Computed values

| Compound | Symmetry | System | Functional | Remark | Energy of formation [eV] |
|---|---|---|---|---|---|
| Pt2NiGe4 | R-3m | neutral Pt vacancy, 28-atom cell, from the pure elements | SevenNet-l3i5 (machine-learned potential) | - | 1.41 |
| rhombohedral CaINSr | R3m | Sr(Ca)^0 center, relative to the pure elements, supercell of 28 atoms | HSE06 | doubtful: it includes the strain energy of another functional's geometry | 0.16 |
| orthorhombic hafnium tantalum silicide (HfTa3Si2) | Fmm2 | Hf(Ta)^0 center (next to 4 Hf, 4 Si and 7 Ta), relative to the pure elements, supercell of 36 atoms | PBEsol | - | -0.26 |
| orthorhombic V2Ru5Ir intermetallic | Amm2 | Ru(V)^0 center (site 2 of 2), relative to the pure elements, supercell of 32 atoms | r2SCAN | - | 0.42 |